Computed values

According to PBEsol+DMFT, V6CoSe2 [P-62m] has a maximum long-time d-shell magnetic moment in the paramagnetic phase of 0.471 μB, a largest instantaneous d-shell magnetic moment of 2.003 μB and a quasi-particle mass in units of the bare band mass of 1.424.
At the PBEsol+DMFT level, IrNiCu [I4mm] shows a maximum long-time d-shell magnetic moment in the paramagnetic phase of 0.181 μB, a largest instantaneous d-shell magnetic moment of 1.045 μB and a quasi-particle mass in units of the bare band mass of 1.290.
At the PBEsol+DMFT level, Cr2CSn [P6_3/mmc] (on the lattice of V2CSn) shows a maximum long-time d-shell magnetic moment in the paramagnetic phase of 0.736 μB, a largest instantaneous d-shell magnetic moment of 2.086 μB and a quasi-particle mass in units of the bare band mass of 1.726.
According to PBEsol+DMFT, Ni5Al3 [Cmmm] has a maximum long-time d-shell magnetic moment in the paramagnetic phase of 0.101 μB, a largest instantaneous d-shell magnetic moment of 0.987 μB and a quasi-particle mass in units of the bare band mass of 1.324.
According to PBEsol+DMFT, MoSiGe [P3_212] has a maximum long-time d-shell magnetic moment in the paramagnetic phase of 0.032 μB and a largest instantaneous d-shell magnetic moment of 1.699 μB.
At the PBEsol+DMFT level, SnFe3Ge2 [P6/mmm] (-1.5% uniaxial strain along [11-20]) shows a maximum long-time d-shell magnetic moment in the paramagnetic phase of 1.257 μB, a largest instantaneous d-shell magnetic moment of 2.036 μB and a quasi-particle mass in units of the bare band mass of 2.919.
At the PBEsol+DMFT level, V2MoN3 [R32] shows a maximum long-time d-shell magnetic moment in the paramagnetic phase of 0.094 μB, a largest instantaneous d-shell magnetic moment of 1.678 μB and a quasi-particle mass in units of the bare band mass of 1.196.
At the PBEsol+DMFT level, VTiSiC3 [P3m1] shows a maximum long-time d-shell magnetic moment in the paramagnetic phase of 0.126 μB, a largest instantaneous d-shell magnetic moment of 1.658 μB and a quasi-particle mass in units of the bare band mass of 1.108.